Computed values

Q: What does r2SCAN+SOC give for the (111) facet of Ti₃Te (titanium telluride) (space group Pm3̄m) (film thickness 9.4 Å)?
A: The density of states N(E) averaged over approximately EF ± 0.2 eV is 1.091 states/eV per atom.

Q: What does r2SCAN+D3(BJ) give for the (100) HfGe₂BiO₈ surface (space group I4̄m2) (film thickness 10.2 Å)?
A: The density of states N(E) averaged over approximately EF ± 0.2 eV is 0.197 states/eV per atom.

Q: What does MS0 give for Mg2YIn3 (space group Cmmm)?
A: The density of states N(E) averaged over approximately EF ± 0.2 eV is 0.415 states/eV per atom.

Q: What does r2SCAN+SOC give for the (101) intermetallic MgLa₄Cu surface (space group P4/mmm) (film thickness 10.6 Å)?
A: The density of states N(E) averaged over approximately EF ± 0.2 eV is 1.155 states/eV per atom.

Task: estimate the DFT (r2SCAN) result for intermetallic NiSn₄ (space group P4/nbm) (remark: doubtful: it relaxed to a cell whose proportions differ from the given one's by over 8%).
Answer: density of states N(E) averaged over approximately EF ± 0.2 eV 0.350 states/eV per atom

Q: What does DFT-PBEsol give for HfTa₃WC₅ (hafnium tantalum tungsten carbide) (space group I4mm)?
A: The density of states N(E) averaged over approximately EF ± 0.2 eV is 0.321 states/eV per atom, the G_Hill is 216.2 GPa, the modulus of elasticity (Hill average) is 532.9 GPa, the C11 is 597.6 GPa, the C12 is 264.4 GPa and the C13 is 130.4 GPa.

Task: estimate the hybrid DFT (HSE06) result for intermetallic Au₂AgZn₄ (space group R3̄m).
Answer: density of states N(E) averaged over approximately EF ± 0.2 eV 0.226 states/eV per atom

Q: What does hybrid DFT (HSE06) give for the (101) surface of CaSc4Zn5 (space group P4/mmm) (9.9 Å film)?
A: The density of states N(E) averaged over approximately EF ± 0.2 eV is 0.607 states/eV per atom.

Task: estimate the DFT-PBEsol result for the (110) intermetallic Pt₄PdZn₅ surface (space group P4/mmm) (film thickness 6.0 Å) (remark: doubtful).
Answer: density of states N(E) averaged over approximately EF ± 0.2 eV 0.290 states/eV per atom

Q: What does HISS give for a (112̄0) thin film of YCuP (yttrium copper phosphide) (around 8 Å in thickness, indices relative to the ordered structure's axes, outermost Cu exchanged for Ag)?
A: The density of states N(E) averaged over approximately EF ± 0.2 eV is 0.372 states/eV per atom.

Task: estimate the vdW-DF result for the (010) Sc₂Fe₂CSn₂ surface (space group C2/m) (film thickness 6.7 Å).
Answer: density of states N(E) averaged over approximately EF ± 0.2 eV 0.610 states/eV per atom, spin polarization around the Fermi energy 6.23 % and largest on-site spin moment 2.160 μB

Task: estimate the hybrid DFT (HSE06) result for a two-dimensional structure of Cr₃CoTe₈ (chromium cobalt telluride) (space group C2/m) (1-layer).
Answer: density of states N(E) averaged over approximately EF ± 0.2 eV 0.381 states/eV per atom, spin polarization around the Fermi energy 18.19 % and largest on-site spin moment 3.221 μB

Q: What does r2SCAN+SOC give for a (111) thin film of intermetallic DyAl₃ (≈7 Å thick, Dy → Sc substitution at the outermost Dy sites)?
A: The density of states N(E) averaged over approximately EF ± 0.2 eV is 0.767 states/eV per atom, the largest on-site spin moment is 4.565 μB and the maximum absolute local orbital moment is 0.809 μB.

Task: estimate the r2SCAN+SOC result for Hf3Ru2Ir (space group P4/mmm).
Answer: density of states N(E) averaged over approximately EF ± 0.2 eV 0.444 states/eV per atom

Q: What does DFT (r2SCAN) give for intermetallic CrIr (space group P4/mmm)?
A: The density of states N(E) averaged over approximately EF ± 0.2 eV is 0.832 states/eV per atom and the average Fermi velocity is 4.521 10⁵ m/s.

Task: estimate the HSEsol result for intermetallic BaLa₄ (space group I4/mmm).
Answer: density of states N(E) averaged over approximately EF ± 0.2 eV 1.221 states/eV per atom

Q: What does DFT (r2SCAN) give for the (010) intermetallic TaNbNi surface (space group Fddd) (film thickness 4.2 Å)?
A: The density of states N(E) averaged over approximately EF ± 0.2 eV is 1.356 states/eV per atom.

Q: What does SG4 give for the (110) intermetallic Co₄AgAl₅ surface (space group P4/mmm) (film thickness 4.0 Å)?
A: The density of states N(E) averaged over approximately EF ± 0.2 eV is 1.195 states/eV per atom.

Q: What does r2SCAN+SOC give for the (110) intermetallic RuIr₅ surface (space group P4/mmm) (film thickness 5.7 Å) (remark: doubtful)?
A: The density of states N(E) averaged over approximately EF ± 0.2 eV is 1.196 states/eV per atom.

Task: estimate the vdW-DF2 result for the (100) facet of CoNiInSb (cobalt nickel indium antimonide) (space group P2₁) (film thickness 14.6 Å).
Answer: density of states N(E) averaged over approximately EF ± 0.2 eV 0.683 states/eV per atom

Q: What does DFT (r2SCAN) give for hcp Ba (space group P63/mmc)?
A: The density of states N(E) averaged over approximately EF ± 0.2 eV is 1.587 states/eV per atom and the average Fermi velocity is 2.672 10⁵ m/s.

Task: estimate the r2SCAN+SOC result for IrGa2 (space group P-62m).
Answer: density of states N(E) averaged over approximately EF ± 0.2 eV 0.270 states/eV per atom

Task: estimate the hybrid DFT (HSE06) result for the (112̄0) facet of Au₅In₂Sb₂ (gold indium antimonide) (space group P3̄m1) (film thickness 8.2 Å).
Answer: density of states N(E) averaged over approximately EF ± 0.2 eV 0.341 states/eV per atom

Q: What does DFT-PBEsol give for intermetallic PtNi₄CuAl₄ (space group Amm2)?
A: The density of states N(E) averaged over approximately EF ± 0.2 eV is 0.508 states/eV per atom, the G_Hill is 61.97 GPa, the modulus of elasticity (Hill average) is 167.1 GPa, the ν (Hill average) is 0.348, the longitudinal wave speed cL in a polycrystal is 5.669 km s⁻¹ and the shear sound speed (polycrystalline) is 2.739 km s⁻¹.

Task: estimate the r2SCAN+SOC result for the (100) surface of IrRhGe4 (space group I41/amd) (8.3 Å film).
Answer: density of states N(E) averaged over approximately EF ± 0.2 eV 0.491 states/eV per atom

Q: What does DFT (r2SCAN) give for the (010) surface of TiTaMo4 (space group Cmmm) (9.5 Å film)?
A: The density of states N(E) averaged over approximately EF ± 0.2 eV is 1.652 states/eV per atom.

Q: What does mBEEF give for the (110) intermetallic Nb₂CrRu surface (space group P4/mmm) (film thickness 8.7 Å) (remark: doubtful: the cells may be in different spin or electronic states, so their differences needn't come from the stated change)?
A: The density of states N(E) averaged over approximately EF ± 0.2 eV is 0.959 states/eV per atom.

Q: What does r2SCAN+SOC give for the (110) facet of Nb₅Se₄ (niobium selenide) (space group I4/m) (film thickness 7.0 Å) (remark: doubtful: the average over energy may be far from the value at the Fermi level itself, and can even change the other way)?
A: The density of states N(E) averaged over approximately EF ± 0.2 eV is 0.712 states/eV per atom.

Task: estimate the DFT-PBEsol result for the (110) intermetallic ZrAu₂ surface (space group I4/mmm) (film thickness 12.5 Å).
Answer: density of states N(E) averaged over approximately EF ± 0.2 eV 0.494 states/eV per atom

Q: What does r2SCAN+rVV10 give for the (101) intermetallic Hf₂AgZn₂ surface (space group P4/mbm) (film thickness 10.2 Å)?
A: The density of states N(E) averaged over approximately EF ± 0.2 eV is 0.726 states/eV per atom.

Q: What does r2SCAN+rVV10 give for SrPd₄Si₄ (strontium palladium silicide) (space group I4/m)?
A: The density of states N(E) averaged over approximately EF ± 0.2 eV is 0.201 states/eV per atom.

Task: estimate the DFT (r2SCAN) result for the (100) surface of BaRhPdSb2 (space group P4/nmm) (9.4 Å film).
Answer: density of states N(E) averaged over approximately EF ± 0.2 eV 0.674 states/eV per atom